Calculated properties

H interstitial near the Al2O3–Ge(001) interface, 3.9 Å on the Ge side of interface 1, the top Ge(001) face under Al2O3, coordinated by 2 Ge at charge +1 and by 1 Ge at charge -1; HISS (remark: one site in one model; the same calculation in HSE06 missed its lab check); energy of the +1/-1 charge transition level above the valence-band maximum of germanium: 0.59 eV
H interstitial near the GeO2–Ge(110) interface, site in a-GeO2 at 4.8 Å from interface no. 2, coordinated by 1 O in the +1 state and by 1 O in the -1 state; HISS (remark: one site in one model; one charge is only metastable; the H stays a proton, with its electrons on the stack's own atoms; its depth differs with its charge; the same calculation in HSE06 missed its lab check); energy of the +1/0 charge transition level above the valence-band maximum of germanium: 1.58 eV; energy of the +1/-1 charge transition level above the valence-band maximum of germanium: 1.12 eV
missing O atom near the interface of a HfO2 film on Ge(001), 0.4 Å into the amorphous HfO2 from interface 1, the upper (001) face of Ge against HfO2, at a site bonded to 2 Ge + 1 Hf; TASK (remark: one site in one model; one charge is only metastable; includes a wider rearrangement of the stack; the carrier is trapped on other atoms nearby; the same calculation in HSE06 missed its lab check); energy of the +1/0 charge transition level above the valence-band maximum of germanium: -0.56 eV